| crystal | case | theory | remark | ²⁹Si isotropic hyperfine coupling constant [MHz] | b(²⁹Si) (A∥ = a + 2b) [MHz] |
|---|---|---|---|---|---|
| zinc blende SiC | nearest-neighbor V_Si–C_Si pair, 3C polytype, charge -1, spin 3/2, about Cs symmetry, nucleus: Si with 4 C at 1.83 to 1.94 Å, 3.51 Å from the atom with the most spin, mean of 2 alike | DD-PBE0 on HSE06 geometries | the isotropic part lacks core polarization | 7.63 | -0.23 |